Computed values

- hydroxylated monoclinic HfO<sub>2</sub> (001) facet with 7.6 μ-OH groups per nm², surface O atom (bonded to 2 Hf, and to Mo of the adsorbate; 0.1 Å below the adsorbate-free surface's top heavy atom; O-Hf 2.16 to 2.19 Å, O-adsorbate Mo 1.92 Å) beside the adsorbed product of the step O-H* + O-MoO2Cl* → (O)2MoO2* + HCl (earlier: MoO2Cl2 binds at O-H and loses Cl as HCl), coverage 0.95 per nm²: r²SCAN on r²SCAN+rVV10 geometries (remark: the product may have lower forms) Bader atomic charge q(O) in the electronic ground state -1.22 e, Bader charge of O with the core hole (hole charge included) -0.76 e
- a-Ta<sub>2</sub>O<sub>5</sub> (4.7 OH/nm²), surface O atom (bonded to H and Ta, and to Al of the adsorbate; 2.2 Å below the adsorbate-free surface's top heavy atom) beside the adsorbed product of the step O-AlEt2* + H2O → O-AlEt(OH)* + C2H6 (earlier: AlEt3 monomer binds at O-H and loses Et as C2H6), coverage 0.79 per nm²: r²SCAN on r²SCAN+rVV10 geometries (remark: one small patch, and a learned potential made the glass; the surface is metastable, as it has a lower form; the product may have lower forms) Bader atomic charge q(O) in the electronic ground state -1.42 e, Bader charge of O with the core hole (hole charge included) -1.01 e
- monoclinic O<sub>2</sub>Zr, nearest-neighbor Al<sub>Zr</sub>–Cl<sub>O</sub> pair, charge 0, on the O site with 3 Zr at 2.05 to 2.16 Å: r2SCAN meta-GGA atoms-in-molecules (AIM) charge of one oxygen atom 4.0 Å from the defect's center -1.31 e, atoms-in-molecules (AIM) charge of one oxygen atom 5.1 Å from the defect's center -1.35 e, atoms-in-molecules (AIM) charge of one oxygen atom 5.3 Å from the defect's center -1.35 e, atoms-in-molecules (AIM) charge of one oxygen atom 5.4 Å from the defect's center -1.34 e
- α-Al<sub>2</sub>O<sub>3</sub>(0001) after hydroxylation, with 5.1 OH/nm² in terminal and 5.1 OH/nm² in bridging positions, surface O atom (bonded to 2 H and Al; donating an H bond to O; 0.3 Å below the adsorbate-free surface's top heavy atom) beside intact adsorbed MeOH, coverage 0.73 per nm²: r²SCAN on r²SCAN+rVV10 geometries (remark: a bond of the surface opens) Bader atomic charge q(O) in the electronic ground state -1.38 e, Bader charge of O with the core hole (hole charge included) -0.86 e